First-principles data

| Crystal | Case | Theory | Zero-point energy correction to the activation energy [eV] | Change in the calculated reaction energy on including ZPE [eV] |
|---|---|---|---|---|
| otherwise bare Ge(001)-(2×1) | reaction CH3* → CH2* + H* (decomposition of an adsorbed fragment; the group's H moves to a surface Ge atom that is bonded to its site, and its C atom bonds to a surface Ge atom that is bonded to its site) at neighbouring atoms of two dimers in one row (Ge-CH3 and Ge-H), 2.56 nm² supercell | r2SCAN+rVV10 | -0.14 | -0.09 |